Calculated properties

Compound, Space group, Case, Method, Remark, Result
Zr3Ta3NiGe2, P-62m, -, PET-OMat-S (machine-learned potential), -, compression modulus 154 GPa
(001)-oriented AgAu surface, Pmma, 10.0 Å thin film, rev-vdW-DF2, -, computed band-gap energy 0.00 eV
CaMgTe2O8, P-3m1, -, vdW-DF3-opt1, -, average electron effective mass 0.39 m₀
ZrIr2In, P4/mmm, "Y substituting for Zr, 1 in 8", GGA-PBEsol, -, substitution energy -0.08 eV
MnNi₅, Cmmm, -, GGA-PBEsol, -, "speed of sound (longitudinal, polycrystalline) 6.219 km s⁻¹; shear sound speed (polycrystalline) 3.417 km s⁻¹; elastic-constant Debye temperature TD 515.4 K"
AgAu₂In₄Pd₄Zn, Cm, -, AM05, doubtful: it includes the strain energy of another functional's geometry, formation energy -0.31 eV atom⁻¹
RhAgTe4, P2/m, -, DFT-LDA, -, average DOS within approximately ±0.4 eV of the Fermi level 0.392 states/eV per atom
Rh₂Ti, -, "(010)-oriented film, around 8 angstroms thick, outermost rhodium swapped out for iridium", vdW-DF3-opt2, -, workfunction 4.91 eV